Within rMS-RPBEl, MgLaInSiO$_6$ (No. 82) (remark: doubtful: the cell and its end members may not have kept one structure) is found to have an energy of mixing from MgLa2SiO6 and MgIn2SiO6 in the I4/m structure of 8.510 meV/atom.